Simulation summary

formula  space group  case  functional  remark  work function [eV]
hafnium tantalum oxide (HfTaO4)  P4/mmm  (101) slab, 11.5 Å thick film  PW91  -  3.16
2H-WSSe  P63mc  sheet, 4 layers  PBE+D3(BJ)  doubtful  5.63
LaYC2I2  Cm  sheet, 1 layer  WC  doubtful  4.58
intermetallic TiAgAl2  P4/mmm  (110) slab, 10.2 Å thick film  DFT-PBEsol  -  4.36